Compound & Space group & Method & Bulk modulus [GPa] \\
\hline
Nb$_4$AsSe & Pmma, #51 & r2SCAN+rVV10 & 97 \\
MoCa$_7$O$_7$ & P4/nmm, #129 & r²SCAN & 122 \\
W2B3 & Cmcm & r²SCAN & 348 \\
Al$_2$Si$_2$Te$_7$ & C2, #5 & r²SCAN & 20 \\
AuTa$_2$Ti$_4$C$_4$Cl$_3$ & C2/m, #12 & r²SCAN & 74 \\
Ti8SnSi15O48 & P1 & r²SCAN & 109 \\
Cu2MgGeSe4 & I-42m & r²SCAN & 63 \\
Al$_3$CdLiSi$_3$O$_{12}$ & P$\bar{3}$, #147 & r²SCAN & 104 \\